Simulation summary

formula & space group & case & functional & remark & ΔE_sub [eV] \\
\hline
PdAuO2 & P63/mmc & Cu substituting for Au, 1 in 8 & HSE06 & - & -0.76 \\
beta-diniobium carbide & - & nitrogen at the carbon position (N_C) (site 2 of 2), 1 in every 9 substituted & r2SCAN+SOC & - & -1.45 \\
SiC2N4 & Pn-3m & silver at the silicon position (Ag_Si), 1 in every 4 substituted & mBEEF & doubtful: it includes the strain energy of another functional's geometry & 7.33 \\
Pb3SnS4 & Pm & bismuth at the tin position (Bi_Sn), 1 in every 4 substituted & r2SCAN+rVV10 & doubtful & 0.72 \\
IrPS3Se & P-1 & arsenic at the selenium position (As_Se), 1 in every 6 substituted & rVV10 & - & 0.76 \\
ε-molybdenum trioxide & - & indium at the molybdenum position (In_Mo), 1 in every 8 substituted & r2SCAN+rVV10 & - & 7.37 \\
LaZnNiGe2 & I-4m2 & magnesium at the zinc position (Mg_Zn), 1 in every 5 substituted & r²SCAN & - & 0.08 \\
BaAu3Ge & C2/m & zinc at the gold position (Zn_Au) (4-fold site), 1 in every 18 substituted & r2SCAN+rVV10 & - & 0.30 \\